Computed values

Q: What does the Bethe-Salpeter equation (on r2SCAN's bands, from HSE06's gap) give for monoclinic W$_2$O$_5$Cl$_2$ in C2/m, monoclinic (gap: HSE06)?
A: The energy of the lowest optically active exciton (with E$_g$ from HSE06) is 2.99 eV.